Calculated properties

At the PBE level, tetragonal TiTa in P4/mmm shows a density of states N(E) averaged over approximately E_F ± 0.2 eV of 1.592 states/eV per atom.
According to PBE, orthorhombic TiSiGe in Pnma has a density of states N(E) averaged over approximately E_F ± 0.4 eV of 0.603 states/eV per atom.
At the r2SCAN level, orthorhombic YCuTi₂O₆ in Pmn2₁ shows a ΔH_f of -3.05 eV per atom.
According to PBE, trigonal VTaHfC₃ in P3m1 has a density of states N(E) averaged over approximately E_F ± 0.2 eV of 0.289 states/eV per atom.
At the PBE level, CdHg4Te5 in I-4m2 shows a second-order elastic constant C44 of 18.58 GPa, a VRH Poisson's ratio of 0.332, a polycrystalline longitudinal sound velocity of 2.710 km s⁻¹, an isotropic aggregate V_S of 1.358 km s⁻¹ and a Debye temperature Θ_D from the average sound velocity of 136.4 K.
At the PET-OMat-S (machine-learned potential) level, tetragonal Hf₅SiN₈ in I4̄ shows a ΔH_f of -1.45 eV per atom.
At the PBEsol level, tetragonal In₂PAs in P4̄m2 (remark: doubtful: the gap is so narrow that the bands may be crossed or inverted) shows a computed E_g (direct) of 0.047 eV.
According to PET-OMat-S (machine-learned potential), Re2AlB2 in Cmmm (remark: without LO-TO splitting) has a maximum zone-center phonon frequency (no LO-TO splitting) of 739 cm-1.